Computed values

Au5Sn (R32), Co substituting for Sn, 1 in 4 by r2SCAN → total magnetization of the cell 2.067 μ_B, maximum local spin moment 2.099 μ_B
Mg2SiO4 (P-3m1), Fe substituting for Si, 1 in 6 by r2SCAN → total magnetization of the cell 4 μ_B, maximum local spin moment 3.105 μ_B
Be2BO3F (R-3c, rhombohedral), Sn-on-B substitution, 1/6 substitution by PBEsol → total magnetization of the cell 1 μ_B
Zn2Cd4Se5Te (Cm, monoclinic), neutral missing Zn atom (next to 2 Se and 2 Te), supercell size: 36 atoms by HSE06 (remark: doubtful) → total magnetization of the cell 2 μ_B
Bi2NiF8, Pb-on-Bi substitution in a sheet, 1/6 substitution by LDA+U (remark: not the ground state) → total magnetization of the cell 7 μ_B, maximum local spin moment 1.811 μ_B
Ge4SSe2Te, P-on-Se substitution (site 1 of 2) in a sheet, 1/8 substitution by PBEsol (remark: doubtful) → total magnetization of the cell 0.386 μ_B, maximum local spin moment 0.034 μ_B
Ca3SbBr3 (Pm-3m), Sn substituting for Sb, 1 in 4 by TPSS (remark: doubtful: the moment doesn't fit the electron count, so bands are partly filled on this k-mesh) → total magnetization of the cell 0.778 μ_B, maximum local spin moment 0.225 μ_B
HfAg2Fr2Se4 (C2, monoclinic), Pt-on-Ag substitution (site 1 of 2), 1/8 substitution by PBEsol → total magnetization of the cell 1 μ_B, maximum local spin moment 0.381 μ_B
InTl2RbBr4 (P2/m, monoclinic), neutral antisite Tl on the Br sublattice (next to 1 In, 2 Rb and 3 Tl), supercell size: 32 atoms by mBEEF (remark: doubtful) → total magnetization of the cell 2.003 μ_B, maximum local spin moment 0.282 μ_B
Bi2Se3O10 (C2/c, monoclinic), Au-on-Se substitution (4-fold site), 1/6 substitution by MS1 → total magnetization of the cell 3 μ_B, maximum local spin moment 0.495 μ_B
AlCa2GeP (P21/m, monoclinic), neutral missing Al atom, supercell size: 30 atoms by PBEsol (remark: doubtful: it relaxed to a cell whose proportions differ from the given one's by over 8%) → total magnetization of the cell 0.108 μ_B, maximum local spin moment 0.021 μ_B
BN (F-43m), Cr substituting for B, 1 in 27 by PBEsol → total magnetization of the cell 3 μ_B, maximum local spin moment 2.067 μ_B